DFT results

[vdW-DF2] SiH2I2 on unpassivated, bare W(110), non-dissociative adsorption, θ = 0.88 nm⁻² (remark: at best metastable, as a reacted form is lower in r2SCAN+rVV10): shortest bond from adsorbate Si to surface W = 2.54 Å